Relaxed structures from a DFT study of these cases:
- an N vacancy with added F near the interface of HfO2 on GaN(0001)
- an N vacancy near the interface of HfO2 on GaN(0001)

They can include metastable forms and reference structures, such as a clean host or a free molecule. Learned potentials proposed many of the starting structures, and made any amorphous part.

A periodic cell (FGa75H4Hf36N74O73, charge +1, net moment 1 μB), relaxed in HSE06:
263
Lattice="11.4785 0 0 -0.4415 11.47 0 0.3635 -0.1144 23.3649" pbc="T T T"
N 8.921 2.607 0.037
N 5.779 3.417 0.048
N 6.724 0.436 0.076
N 0.573 1.619 0.138
N 2.562 4.011 0.123
N 10.95 4.738 0.124
N 4.872 6.418 0.134
N 10.261 7.883 0.083
N 0.987 10.273 0.122
N 1.843 7.052 0.216
N 7.01 8.652 0.212
N 4.163 9.362 0.218
N 3.652 1.007 0.316
N 8.001 5.656 0.26
N 9.33 10.944 0.311
Ga 4.371 4.591 0.721
Ga 0.547 8.453 0.724
Ga 8.832 9.091 0.712
Ga 8.483 0.857 0.79
Ga 5.386 1.651 0.835
Ga 10.701 2.924 0.775
Ga 7.55 3.804 0.763
Ga 1.234 5.275 0.815
Ga 9.822 6.124 0.817
Ga 5.845 10.101 0.846
Ga 2.791 10.621 0.755
Ga 2.236 2.224 0.889
Ga 3.559 7.638 0.944
Ga 6.637 6.872 0.951
Ga -0.342 11.418 0.969
N 8.458 0.766 2.749
N 7.561 3.816 2.739
N 4.432 4.576 2.712
N 0.501 8.401 2.72
N 8.875 9.143 2.712
N 2.722 10.683 2.744
N 5.362 1.548 2.774
N 2.255 2.26 2.819
N 10.662 3.001 2.761
N 1.338 5.319 2.772
N 9.762 6.103 2.769
N 6.658 6.86 2.847
N 5.82 9.984 2.792
N 3.571 7.63 2.855
N -0.386 11.43 2.865
Ga 6.696 0.286 3.419
Ga 3.597 0.989 3.409
Ga 8.888 2.539 3.401
Ga 5.783 3.335 3.388
Ga 2.684 4.057 3.395
Ga 11.061 4.795 3.401
Ga 8.008 5.584 3.424
Ga 4.887 6.326 3.424
Ga 1.778 7.106 3.405
Ga 10.206 7.896 3.372
Ga 7.125 8.672 3.406
Ga 4.049 9.442 3.398
Ga 0.971 10.157 3.41
Ga 9.303 10.916 3.404
Ga 0.489 1.755 3.459
N 5.777 3.3 5.346
N 10.187 7.873 5.337
N 4.034 9.418 5.346
N 6.681 0.242 5.362
N 3.581 0.985 5.367
N 0.483 1.751 5.404
N 8.873 2.519 5.365
N 2.687 4.047 5.354
N 11.064 4.8 5.365
N 7.993 5.575 5.375
N 4.907 6.326 5.362
N 1.796 7.099 5.384
N 7.115 8.64 5.364
N 0.937 10.159 5.363
N 9.314 10.915 5.36
Ga 3.605 7.629 5.931
Ga 8.447 0.725 5.999
Ga 5.351 1.507 5.982
Ga 2.257 2.264 6.005
Ga 10.631 3.022 6.026
Ga 7.543 3.79 5.998
Ga 4.445 4.555 5.999
Ga 1.35 5.29 5.983
Ga 9.758 6.093 6
Ga 6.666 6.856 6.002
Ga 0.452 8.392 5.973
Ga 8.876 9.141 6.02
Ga 5.796 9.921 5.985
Ga 2.698 10.666 6
Ga 11.079 11.424 6.004
N 8.448 0.69 7.949
N 5.351 1.483 7.929
N 4.427 4.549 7.947
N 3.613 7.617 7.883
N 0.443 8.364 7.942
N 5.784 9.901 7.931
N 2.254 2.267 7.963
N 10.631 3.009 7.99
N 7.529 3.772 7.956
N 1.344 5.3 7.977
N 9.745 6.081 7.957
N 6.652 6.849 7.966
N 8.882 9.129 7.981
N 2.68 10.64 7.952
N 11.083 11.408 7.964
Ga 1.826 7.112 8.27
Ga 3.583 0.965 8.543
Ga 6.674 0.2 8.571
Ga 0.498 1.718 8.587
Ga 8.844 2.471 8.565
Ga 5.741 3.272 8.572
Ga 2.684 4.047 8.645
Ga 11.041 4.81 8.633
Ga 7.979 5.565 8.574
Ga 4.881 6.315 8.582
Ga 7.105 8.647 8.604
Ga 4.033 9.393 8.575
Ga 0.915 10.129 8.612
Ga 9.332 10.904 8.645
Ga 10.171 7.841 8.656
F 2.105 7.455 10.147
N 6.678 0.181 10.514
N 3.602 0.93 10.466
N 8.79 2.414 10.53
N 5.704 3.264 10.515
N 7.928 5.543 10.522
N 4.047 9.406 10.539
N 0.512 1.696 10.554
N 2.681 4.033 10.617
N 10.914 4.739 10.585
N 4.844 6.289 10.556
N 10.132 7.806 10.626
N 7.084 8.657 10.551
N 0.904 10.063 10.566
N 9.35 10.897 10.62
Ga 10.562 2.917 11.033
Ga 7.477 3.741 11.033
Ga 5.361 1.459 11.117
Ga 2.323 2.184 11.132
Ga 6.649 6.865 11.072
Ga 2.677 10.643 11.13
Ga 8.403 0.626 11.196
Ga 3.742 7.671 11.213
Ga 4.437 4.508 11.337
Ga 9.633 6.042 11.342
Ga 0.328 8.362 11.343
Ga 8.829 9.122 11.326
Ga 5.778 9.94 11.26
Ga 11.12 11.392 11.277
Ga 1.127 4.832 11.53
O 0.982 6.614 12.03
O 5.461 1.312 12.927
O 10.482 2.747 12.896
O 7.457 3.655 12.896
O 6.423 6.923 12.906
H 8.829 9.183 12.883
O 2.522 1.96 12.992
O 3.43 7.713 13.039
O 2.663 10.815 12.951
O 0.389 0.139 13.129
O 8.306 0.589 13.133
O 5.668 9.915 13.117
O 4.653 4.422 13.204
O 9.094 6.107 13.153
O 0.568 8.807 13.151
Hf 0.692 2.106 13.919
Hf 8.751 2.454 13.924
Hf 1.543 7.146 13.894
Hf 6.732 5.244 14.047
Hf 3.998 0.865 14.051
Hf 5.214 8.124 14.174
Hf 1.148 10.335 14.373
O 0.041 5.963 14.652
Hf 7.002 11.057 14.739
O 1.656 3.647 14.777
O 5.107 6.245 14.833
O 6.906 8.963 14.981
O 8.807 4.141 15.054
Hf 9.553 6.113 15.075
Hf 3.959 4.51 15.171
O 10.35 1.929 15.332
O 2.563 6.038 15.318
O 2.869 10.81 15.382
O 5.631 0.343 15.518
O 1.34 0.974 15.468
O 1.479 8.352 15.526
O 7.76 1.694 15.595
O 4.004 2.354 15.595
O 5.959 4.07 15.691
O 7.585 6.315 15.675
O 11.223 10.084 15.777
O 8.621 10.693 15.917
O 4.227 8.535 16.028
Hf 0.85 4.828 16.208
O 9.751 7.813 16.351
Hf 11.008 0.296 16.635
Hf 6.019 2.166 16.738
Hf 7.903 8.824 16.686
O 10.223 5.029 16.829
Hf 9.377 3.075 16.901
Hf 4.214 10.459 16.857
O 2.667 4.211 17.036
Hf 2.941 7.242 16.975
Hf 2.454 2.084 17.122
O 6.293 10.161 17.108
O 4.568 5.714 17.151
Hf 0.043 8.608 17.193
O 0.302 3.191 17.254
Hf 6.653 5.499 17.399
O 0.829 6.509 17.407
O 7.516 3.499 17.545
O 3.583 0.502 17.851
O 6.787 7.521 17.931
O 2.052 8.918 17.921
O 1.014 0.914 17.963
O 9.902 1.447 18.016
O 4.449 2.787 18.195
O 10.636 10.222 18.151
O 6.171 0.883 18.33
O 8.488 5.946 18.662
O 8.219 9.506 18.682
Hf 3.769 4.681 18.796
Hf 10.434 5.786 18.757
O 4.472 9.843 18.836
O 3.108 6.694 18.981
O 10.778 7.735 19.103
Hf 6.433 10.54 19.143
Hf 11.575 2.273 19.185
O 5.815 4.917 19.228
O 2.073 3.146 19.296
O 10.211 3.839 19.389
Hf 4.415 1.092 19.678
Hf 2.911 8.917 19.748
Hf 7.824 7.596 19.753
Hf 9.715 10.471 19.905
O 8.418 0.158 20.387
O 11.387 0.603 20.387
O 6.458 8.948 20.495
O 2.475 10.687 20.489
O 5.638 2.481 20.703
O 5.813 0.044 20.752
O 10.062 5.946 20.94
O 1.48 7.931 20.939
O 9.118 8.681 20.91
O 3.901 4.689 20.96
O 1.334 5.244 20.997
Hf 6.157 4.394 21.134
O 4.08 7.882 21.081
O 2.9 1.561 21.162
O 11.63 2.91 21.23
O 7.997 3.47 21.186
O 6.882 6.448 21.201
O 11.219 9.861 21.203
Hf 10.94 7.832 21.276
Hf 7.195 1.33 21.486
Hf 2.107 3.421 21.456
Hf 1.465 -0.054 21.606
Hf 10.012 4.004 21.565
Hf 2.721 6.462 21.571
Hf 5.783 8.044 22.119
H 8.243 5.776 22.637
H 3.979 0.993 22.667
H 9.786 10.852 22.666

A periodic cell (FGa75H4Hf36N74O73), relaxed in HSE06:
263
Lattice="11.4785 0 0 -0.4415 11.47 0 0.3635 -0.1144 23.3649" pbc="T T T"
N 6.725 0.417 0.084
N 8.957 2.598 0.086
N 5.784 3.368 0.081
N 2.572 3.971 0.112
N 4.9 6.378 0.12
N 1.842 7.019 0.15
N 10.255 7.867 0.104
N 0.997 10.248 0.12
N 0.574 1.583 0.193
N 10.984 4.72 0.155
N 7.006 8.63 0.212
N 4.171 9.34 0.221
N 8.019 5.631 0.274
N 9.336 10.919 0.339
N 3.669 0.973 0.365
Ga 4.378 4.561 0.718
Ga 0.56 8.424 0.709
Ga 8.824 9.071 0.734
Ga 8.491 0.84 0.787
Ga 10.739 2.908 0.824
Ga 7.553 3.781 0.779
Ga 1.268 5.255 0.806
Ga 9.843 6.104 0.834
Ga 5.847 10.073 0.845
Ga 2.8 10.59 0.768
Ga 5.395 1.618 0.872
Ga 2.251 2.197 0.9
Ga 6.639 6.853 0.945
Ga 3.562 7.6 0.894
Ga -0.329 11.38 0.997
N 4.45 4.564 2.718
N 0.522 8.383 2.712
N 8.895 9.125 2.733
N 8.479 0.756 2.754
N 5.385 1.532 2.803
N 2.276 2.252 2.836
N 10.688 2.998 2.796
N 7.583 3.808 2.754
N 1.366 5.31 2.767
N 9.79 6.094 2.789
N 6.677 6.846 2.848
N 3.587 7.612 2.819
N 5.837 9.969 2.797
N 2.735 10.66 2.762
N -0.364 11.406 2.893
Ga 6.721 0.267 3.425
Ga 3.615 0.971 3.408
Ga 8.911 2.529 3.409
Ga 5.804 3.327 3.391
Ga 2.703 4.053 3.409
Ga 11.098 4.795 3.424
Ga 8.032 5.579 3.429
Ga 4.899 6.323 3.423
Ga 1.806 7.096 3.402
Ga 10.239 7.886 3.395
Ga 7.141 8.657 3.409
Ga 4.066 9.412 3.398
Ga 0.99 10.126 3.433
Ga 9.318 10.905 3.414
Ga 0.514 1.74 3.469
N 5.815 3.3 5.348
N 6.714 0.234 5.366
N 3.609 0.981 5.361
N 0.509 1.747 5.41
N 8.911 2.52 5.375
N 2.711 4.059 5.372
N 11.113 4.811 5.392
N 8.031 5.581 5.381
N 4.927 6.337 5.366
N 1.829 7.101 5.363
N 10.239 7.874 5.371
N 7.146 8.638 5.365
N 4.058 9.401 5.353
N 0.962 10.137 5.39
N 9.336 10.916 5.369
Ga 8.474 0.729 6.008
Ga 5.381 1.503 5.965
Ga 2.286 2.263 5.987
Ga 10.671 3.033 6.032
Ga 7.582 3.795 5.994
Ga 4.483 4.559 5.989
Ga 1.397 5.337 6.037
Ga 9.796 6.094 6.02
Ga 6.693 6.858 5.996
Ga 3.6 7.618 5.982
Ga 0.522 8.357 6.048
Ga 8.907 9.138 6.02
Ga 5.82 9.913 5.985
Ga 2.729 10.663 5.992
Ga 11.106 11.419 5.999
N 5.388 1.484 7.907
N 2.288 2.263 7.937
N 7.587 3.788 7.948
N 4.49 4.552 7.932
N 3.627 7.621 7.922
N 5.818 9.908 7.931
N 2.714 10.663 7.94
N 11.548 -0.039 7.957
N 8.476 0.713 7.961
N 10.679 3.035 8.005
N 1.407 5.351 8.017
N 9.795 6.088 7.989
N 6.698 6.858 7.955
N 0.527 8.346 8.021
N 8.908 9.143 7.978
Ga 3.624 0.981 8.529
Ga 5.807 3.262 8.535
Ga 6.698 0.207 8.57
Ga 0.538 1.734 8.582
Ga 8.894 2.494 8.569
Ga 2.731 4.045 8.562
Ga 11.12 4.833 8.642
Ga 8.017 5.583 8.582
Ga 4.926 6.335 8.568
Ga 10.217 7.871 8.645
Ga 7.131 8.649 8.605
Ga 4.057 9.403 8.563
Ga 0.947 10.154 8.576
Ga 9.359 10.917 8.634
Ga 1.916 7.129 8.748
N 6.689 0.181 10.515
N 3.647 0.961 10.453
N 8.864 2.458 10.541
N 5.8 3.238 10.463
N 2.769 3.994 10.509
N 7.975 5.577 10.532
N 4.879 6.322 10.53
N 4.015 9.395 10.513
N 0.917 10.191 10.524
N 0.562 1.752 10.556
N 11.082 4.788 10.646
N 10.126 7.883 10.604
N 7.08 8.665 10.556
N 9.37 10.929 10.605
Ga 7.535 3.774 11.043
Ga 3.445 7.594 10.996
Ga 2.38 2.195 11.127
Ga 10.632 2.972 11.056
Ga 4.528 4.52 11.148
Ga 6.643 6.883 11.122
Ga 2.71 10.676 11.1
Ga 8.419 0.654 11.16
Ga 5.394 1.47 11.151
Ga 5.737 9.918 11.232
Ga 11.558 0.01 11.274
Ga 1.4 4.994 11.324
Ga 9.694 6.099 11.312
Ga 0.23 8.624 11.304
Ga 8.797 9.164 11.322
F 0.745 6.758 11.891
O 10.6 2.797 12.917
O 7.524 3.69 12.91
O 3.325 7.804 12.948
H 8.806 9.252 12.879
O 2.502 11.005 12.875
O 5.372 1.269 12.955
O 2.497 2.308 13.006
O 4.833 4.247 12.975
O 2.137 5.147 13.039
O 6.391 6.923 12.964
O 0.321 0.122 13.137
O 8.302 0.62 13.078
O 9.229 6.235 13.081
O 0.566 8.773 13.11
O 5.613 9.926 13.089
Hf 8.812 2.476 13.9
Hf 1.525 7.049 13.865
Hf 0.706 1.958 14
Hf 3.911 0.833 14.147
Hf 6.487 5.143 14.069
Hf 5.082 8.074 14.118
Hf 3.453 4.39 14.447
Hf 1.221 10.241 14.398
O 4.732 6.092 14.617
Hf 6.866 11.095 14.6
O 11.443 5.971 14.682
O 8.941 4.118 15.044
Hf 9.446 6.202 15.02
O 6.763 9.018 14.963
O 1.872 0.827 15.175
O 1.518 3.413 15.222
O 3.095 10.481 15.176
O 10.441 1.867 15.373
O 2.418 5.958 15.427
O 5.574 0.391 15.536
O 7.728 1.718 15.486
O 3.993 2.51 15.476
O 1.439 8.293 15.484
O 7.447 6.324 15.574
O 5.971 4.119 15.731
O 11.302 10.185 15.834
O 8.514 10.735 15.852
O 4.267 8.411 16.083
O 9.677 7.955 16.227
Hf 0.711 4.958 16.327
Hf 7.8 8.855 16.639
Hf 10.677 0.195 16.687
Hf 5.993 2.238 16.674
O 9.983 5.266 16.848
Hf 9.365 3.167 16.894
Hf 4.203 10.416 16.86
Hf 2.508 2.214 17.047
Hf 2.967 7.175 16.994
O 6.232 10.161 17.148
Hf -0.02 8.6 17.188
O 2.449 4.353 17.342
O 4.641 5.881 17.302
Hf 6.661 5.482 17.401
O 0.818 1.218 17.548
O 7.514 3.477 17.537
O 0.711 6.599 17.511
O 11.382 3.629 17.622
O 3.535 0.524 17.718
O 6.89 7.51 17.898
O 2.03 8.909 17.88
O 9.78 1.47 18.037
O 4.426 2.841 18.108
O 10.608 10.221 18.2
O 6.094 0.91 18.317
O 8.19 9.573 18.668
Hf 3.824 4.758 18.794
O 8.42 5.816 18.805
O 4.415 9.838 18.847
Hf 10.391 5.635 18.857
O 3.066 6.736 19.066
O 10.441 7.664 19.12
Hf 11.518 2.27 19.195
O 5.865 4.869 19.237
Hf 6.373 10.568 19.17
O 2.12 2.737 19.317
Hf 4.341 1.177 19.604
O 10.072 3.737 19.646
Hf 7.907 7.599 19.704
Hf 2.851 8.924 19.725
Hf 9.637 10.481 19.96
O 11.396 0.569 20.314
O 8.355 0.175 20.427
O 6.434 8.921 20.441
O 2.33 10.694 20.386
O 5.718 0.08 20.729
O 5.565 2.519 20.681
O 1.374 5.117 20.756
O 1.351 7.89 20.864
O 3.912 4.708 20.951
O 9.035 8.74 20.996
Hf 6.161 4.422 21.144
O 10.078 5.906 21.067
O 4.003 7.919 21.136
O 6.895 6.465 21.177
O 2.959 1.485 21.319
O 11.675 2.854 21.293
O 7.937 3.423 21.28
Hf 10.839 7.838 21.305
O 11.15 9.874 21.259
Hf 2.143 3.344 21.43
Hf 2.639 6.441 21.442
Hf 7.097 1.35 21.5
Hf 1.436 -0.053 21.62
Hf 10 3.933 21.678
Hf 5.785 8.022 22.068
H 3.979 0.963 22.713
H 8.279 5.757 22.65
H 9.814 10.795 22.696
